With DFT (r2SCAN), we obtain for Sc5Rh2Al4 (Pbam) a G of 52 GPa and a modulus of elasticity of 132 GPa.